Simulation summary

Crystal, Symmetry, System, Functional, Remark, Result
ordered Sn0.2Si0.3Ge0.5, "R3m, No. 160", "-4.5% uniaxial strain along [1-100], other dimensions held", DFT-PBE, -, mean nearest-neighbor separation 2.448 angstrom; shortest Ge nearest-neighbour distance 2.419 angstrom; maximum distance from Ge to its first-shell neighbors 2.574 angstrom
LaYO3, P3m1, -1.2% biaxial strain in the (11-20) plane, GW (G₀W₀@PBE), -, calculated Eg^dir 5.875 eV
CuSr2O3, "Immm, No. 71", -0.8% biaxial strain in the (001) plane, DFT-PBE, -, N(E) within ~0.2 eV of EF 0.125 states/eV per atom; strain energy 1.147 meV per atom; avg. in-plane stress (+ = tension) -1.390 GPa
Ag3Au5, I4/mmm, +2% biaxial strain in the (110) plane, DFT-PBE, "doubtful: the k-mesh, or the interpolation on it, may be too coarse", N(E) within ~0.2 eV of EF 0.265 states/eV per atom